Crystal & Case & Method & Remark & Result \\
\hline
bulk SiGe (F-43m) in which 1.56% of the germanium sites are occupied by vanadium (impurity density 3.7×10²⁰ cm⁻³) & ordered alloy, periodic array of neutral dopants, at the undoped r2SCAN lattice, no spin-orbit coupling & TASK on r2SCAN geometries & not checked against measurements & energy separation of the L valley from the lowest conduction band minimum in the undoped crystal 0.541 eV; change in L-valley energy upon doping, measured from the conduction band edge 0.002 eV \\
bulk GaP (F-43m) in which 3.12% of the gallium sites are occupied by indium (impurity density 7.7×10²⁰ cm⁻³) & periodic array of neutral dopants, at the undoped r2SCAN lattice, no spin-orbit coupling & LAK on r2SCAN geometries & not checked against measurements & energy separation of the L valley from the lowest conduction band minimum in the undoped crystal 0.230 eV; change in L-valley energy upon doping, measured from the conduction band edge -0.008 eV; Γ-valley energy relative to the conduction band minimum in the undoped host 0.665 eV \\
bulk SiGe (F-43m) in which 1.56% of the silicon sites are occupied by beryllium (impurity density 3.7×10²⁰ cm⁻³) & ordered alloy, periodic array of neutral dopants, at the undoped r2SCAN lattice, no spin-orbit coupling & LAK on r2SCAN geometries & not checked against measurements & energy separation of the L valley from the lowest conduction band minimum in the undoped crystal 0.451 eV; change in L-valley energy upon doping, measured from the conduction band edge -0.006 eV \\